{"formula": "gas-phase dissociative electron attachment e⁻ + PtHMe(cod) → PtMe(cod) + H⁻", "case": "cod: 1,5-cyclooctadiene", "xc": "PBE0-D3(BJ)//ωB97X-D3(BJ)", "remark": "not checked against measurements", "thermodynamic threshold energy at 0 K [eV]": 2.81}
{"formula": "SiHCl3* → SiHCl2* + Cl* on the Si-terminated TaSi2(10-12) surface with 7.9 CH3/nm² preadsorbed", "case": "1.53 nm² cell", "xc": "RPBE//rev-vdW-DF2", "remark": "not checked against measurements; the surface itself rearranges; the layer rearranges into a higher form than its reference, and a lower one may exist; an adsorbed state may be short-lived; the layer has a lower arrangement that the search missed", "ΔEr (each adsorbed species calculated separately) [eV]": 1.27}